{"formula": "yttrium tantalum tin carbide Y₄Ta₂Sn₃C₃", "sg": "C2/c", "xc": "DFT-r2SCAN", "volume [Å^3/atom]": 19}
{"formula": "bismuth scandium tungsten oxide BiSc₂WO₈", "sg": "Cmmm", "xc": "DFT-r2SCAN", "volume [Å^3/atom]": 13}
{"formula": "MnSn4", "sg": "I4/mmm", "xc": "DFT-r2SCAN", "shear modulus [GPa]": 25.3, "Young's modulus [GPa]": 65.8, "negative ratio of transverse to axial strain": 0.30, "crystallographic density Dx [g cm⁻³]": 6.87, "K [GPa]": 54.1, "elastic anisotropy (universal index)": 0.30}
{"formula": "CoPtSn4", "sg": "P4/mmm", "xc": "DFT-r2SCAN", "mean Bader atomic volume of cobalt [Å^3]": 15.3, "mean Bader atomic volume of platinum [Å^3]": 24.2, "mean Bader atomic volume of tin [Å^3]": 21.5}
{"formula": "intermetallic SrSc₂MgAu₄", "sg": "R3̄m", "xc": "DFT-r2SCAN", "volume [Å^3/atom]": 22}
{"formula": "SrCaZnGe", "sg": "F-43m", "xc": "DFT-r2SCAN", "nearest-neighbour Ca–Zn distance [Å]": 3.24, "nearest-neighbour Sr–Ge distance [Å]": 3.24, "nearest-neighbour Sr–Zn distance [Å]": 3.24}
{"formula": "lanthanum rhodium iridium silicide La₂Rh₃IrSi₄", "sg": "P4̄m2", "xc": "DFT-r2SCAN", "stiffness matrix element C11 [GPa]": 264, "stiffness matrix element C12 [GPa]": 121, "stiffness matrix element C13 [GPa]": 87.4, "stiffness matrix element C33 [GPa]": 161, "stiffness matrix element C44 [GPa]": 104, "stiffness matrix element C66 [GPa]": 129}
{"formula": "cesium plutonium ruthenium oxide Cs₂Pu₃RuO₁₂", "sg": "C2/m", "xc": "DFT-r2SCAN", "volume magnetization μ0M [T]": 0.37}
{"formula": "intermetallic Mg₃Ag₂Ga₉", "sg": "Immm", "xc": "DFT-r2SCAN", "shear modulus [GPa]": 15.1, "Young's modulus [GPa]": 42.1, "negative ratio of transverse to axial strain": 0.40, "crystallographic density Dx [g cm⁻³]": 6.02, "K [GPa]": 65.8, "elastic anisotropy (universal index)": 1.9}
{"formula": "intermetallic Mg₂Pd₄Au₃", "sg": "C2/m", "xc": "DFT-r2SCAN", "nearest-neighbour Mg–Pd distance [Å]": 2.77, "closest Au–Au contact distance [Å]": 2.80, "nearest-neighbour Pd–Au distance [Å]": 2.80}
{"formula": "Cu₂PSe₃", "sg": "Imm2", "xc": "DFT-r2SCAN", "N(EF) [per eV per atom]": 0.26}
{"formula": "CuS₂O₅", "sg": "C2/c", "xc": "r2SCAN+rVV10", "Pugh's ductility index (B/G)": 2.39, "longitudinal speed of sound [km/s]": 3.33, "transverse elastic wave velocity vt [km/s]": 1.73, "mean sound velocity vm [km/s]": 1.93, "θ_Debye [K]": 242, "amorphous limit of the lattice thermal conductivity [W/m·K]": 0.67}
{"formula": "szmikite (MnSO₄·H₂O)", "xc": "r2SCAN+U", "stiffness matrix element C44 [GPa]": 20.9, "stiffness matrix element C55 [GPa]": 30.8, "stiffness matrix element C66 [GPa]": 20.7, "stiffness matrix element C15 [GPa]": -26.3, "stiffness matrix element C25 [GPa]": -9.0, "stiffness matrix element C35 [GPa]": -6.5}
{"formula": "C8H7ClO2S", "sg": "P21/c", "xc": "r2SCAN+rVV10", "hole mass 10° off the a-axis [mₑ]": 5.4, "hole effective mass at 10° from the normal to the ab plane [mₑ]": 26, "hole effective mass along the b axis [mₑ]": 49}
{"formula": "Nb5Ru6In", "sg": "P2/m", "xc": "DFT-r2SCAN", "σ_abs/V for a small spherical nanoparticle in water at λ = 400–700 nm [μm²/μm³]": 7.3, "σ_abs/V for a small spherical nanoparticle in water at λ = 700–1350 nm [μm²/μm³]": 3.6}
{"formula": "intermetallic HfZrPd₄In₂", "sg": "P6̄m2", "xc": "DFT-r2SCAN", "D(EF) with spin-orbit interaction [per eV per atom]": 0.58}
{"formula": "intermetallic Ba₂AuZnSn₂", "sg": "P6̄m2", "xc": "DFT-r2SCAN", "Sn 5s PDOS per atom integrated over occupied states": 1.7, "band center ε_5s − EF of occupied Sn states [eV]": -6.89, "Sn 5p PDOS per atom integrated over occupied states": 3.9, "band center ε_5p − EF of occupied Sn states [eV]": -1.51}
{"formula": "cesium barium bromide Cs₅BaBr₆", "sg": "C2/m", "xc": "r2SCAN+rVV10", "plasma frequency [eV]": 1.68, "RMS Fermi velocity [×10⁵ m/s]": 3.67, "λ × ρ0 [×10⁻¹⁶ Ω m²]": 67.8, "min. plasma freq. [eV]": 1.32, "largest principal plasma frequency [eV]": 2.05, "ρλ product along the best axis [×10⁻¹⁶ Ω m²]": 47.6}
{"formula": "LiMnInBr4", "sg": "P21/m", "xc": "DFT-HSE06", "calculated band gap [eV]": 4.1}
{"formula": "intermetallic Fe₂NiCu", "sg": "Pmmm", "xc": "DFT-r2SCAN", "bulk elastic modulus [GPa]": 180}
{"formula": "La6As3P2Se", "sg": "C2/m", "xc": "r2SCAN+rVV10", "N(EF) [per eV per atom]": 0.20}
{"formula": "C₂₈H₂₀Cl₆FeN₄", "sg": "P1̄", "xc": "r2SCAN+rVV10 shifted to the HSE06 gap", "n∞": 1.86, "high-frequency dielectric constant ε∞": 3.46, "refractive index at 589 nm": 1.93, "long-wavelength birefringence": 0.403, "optical birefringence at 589 nm": 0.490, "Abbe value": 14}
{"formula": "HfPdCuSi2", "sg": "I-4m2", "xc": "DFT-r2SCAN", "unscreened Drude plasma energy [eV]": 4.55, "position of the lowest plasmon resonance [eV]": 18.16, "absorptance averaged over the solar spectrum in the opaque limit [%]": 45, "T_lum (film thickness 10 nm) [%]": 22, "energy width ΔE of the hyperbolic window [eV]": 0.00, "mean imaginary part of the interband dielectric function from 800 to 2500 nm": 31}
{"formula": "rhombohedral boron monosulfide", "xc": "r2SCAN+rVV10", "volume [Å^3/atom]": 14}